Calculated properties

r2SCAN+rVV10 gives the (100) surface plane of CaPd2As2 (I4/mmm, #139) (8.6 Å film) (remark: doubtful: it includes the strain energy of another functional's geometry) a surface energy of 1.07 J/m². LDA gives the (100) surface plane of monoclinic cobalt monogermanide (5.7 Å film) (remark: doubtful: it includes the strain energy of another functional's geometry) a surface energy of 2.17 J/m². SevenNet-0 (machine-learned potential) gives the (11-20) surface plane of CoNiSi4 (R-3m, #166) (7.5 Å film) a surface energy of 1.00 J/m². PBE gives the (100) surface of MoP2 (C2/m) (14.9 Å film) a surface energy of 1.45 J/m². PBE+D3 gives the (010) surface plane of SnGeO4 (Cmmm, #65) (10.0 Å film) a surface energy of 1.27 J/m². PET-OMAD-S+D3(BJ) (machine-learned potential) gives the (11-20) surface plane of ZnHgTe2 (R3m, #160) (11.3 Å film) a surface energy of 0.45 J/m². revPBE+D3 gives the (10-10) surface of 6H-ZnS (P63mc) (7.5 Å film) a surface energy of 1.18 J/m². Experiment gives HfC (phase not stated) a mean surface energy of 2.13 J/m² (1723 K, multiphase equilibrium). PET-OMat-S (machine-learned potential) gives the (001) surface plane of rock-salt hafnium monocarbide (Fm-3m, #225) (11.6 Å film) a surface energy of 1.73 J/m².